Simulation summary

* (100) tetragonal TmZnSn2 surface in P4/nmm, No. 129, 4.4 Å thick film: PBEsol surface formation energy 0.90 J m⁻²
* tetragonal ZrTiFe2 in P4/mmm, No. 123, niobium substituting for titanium (Nb_Ti), 1 out of 8: r²SCAN substitution energy 0.76 eV